{"compound": "rock salt strontium oxide", "method": "an optimally tuned hybrid (PBE-based, with a spin-orbit correction)", "calculated excess of the least direct gap over the band gap, by the optimally tuned hybrid [eV]": 0.05}
{"compound": "LiSr3AlSb2Se2", "space_group": "P21/c", "method": "an optimally tuned hybrid (PBE-based, with a spin-orbit correction)", "calculated excess of the least direct gap over the band gap, by the optimally tuned hybrid [eV]": 0.08}
{"compound": "OSnSr3", "space_group": "P63/mmc", "method": "an optimally tuned hybrid (PBE-based, with a spin-orbit correction)", "calculated excess of the least direct gap over the band gap, by the optimally tuned hybrid [eV]": 0.08}
{"compound": "AlSbO4", "space_group": "P-421m", "method": "an optimally tuned hybrid (PBE-based, with a spin-orbit correction)", "calculated excess of the least direct gap over the band gap, by the optimally tuned hybrid [eV]": 0.00}
{"compound": "BiLiSeSr2", "space_group": "P63/mmc", "method": "an optimally tuned hybrid (PBE-based, with a spin-orbit correction)", "calculated excess of the least direct gap over the band gap, by the optimally tuned hybrid [eV]": 0.21}
{"compound": "PbSc2Se4", "space_group": "Pnma", "method": "an optimally tuned hybrid (PBE-based, with a spin-orbit correction)", "calculated excess of the least direct gap over the band gap, by the optimally tuned hybrid [eV]": 0.33}
{"compound": "pyrochlore aluminum fluoride", "method": "an optimally tuned hybrid (PBE-based)", "calculated excess of the least direct gap over the band gap, by the optimally tuned hybrid [eV]": 0.42, "tuned share of exact exchange at short range [%]": 49.4, "spread of the Wannier function that it's tuned on [Å²]": 0.53}
{"compound": "IInTe", "space_group": "Pmn21", "method": "an optimally tuned hybrid (PBE-based, with a spin-orbit correction)", "calculated excess of the least direct gap over the band gap, by the optimally tuned hybrid [eV]": 0.00}
{"compound": "Mg3SiTe", "space_group": "P63mc", "method": "an optimally tuned hybrid (PBE-based, with a spin-orbit correction)", "calculated excess of the least direct gap over the band gap, by the optimally tuned hybrid [eV]": 0.81}
{"compound": "Ba5O2Sb2", "space_group": "Amm2", "method": "an optimally tuned hybrid (PBE-based, with a spin-orbit correction)", "calculated excess of the least direct gap over the band gap, by the optimally tuned hybrid [eV]": 0.00}
{"compound": "CaMgS2", "space_group": "Pmma", "method": "an optimally tuned hybrid (PBE-based)", "calculated excess of the least direct gap over the band gap, by the optimally tuned hybrid [eV]": 0.05, "tuned share of exact exchange at short range [%]": 36.1, "spread of the Wannier function that it's tuned on [Å²]": 2.05}
{"compound": "CsCuZrSe3", "space_group": "Cmcm", "method": "an optimally tuned hybrid (PBE-based, with a spin-orbit correction)", "calculated excess of the least direct gap over the band gap, by the optimally tuned hybrid [eV]": 0.00}
{"compound": "AlCdLiP2", "space_group": "I212121", "method": "an optimally tuned hybrid (PBE-based, with a spin-orbit correction)", "calculated excess of the least direct gap over the band gap, by the optimally tuned hybrid [eV]": 0.00}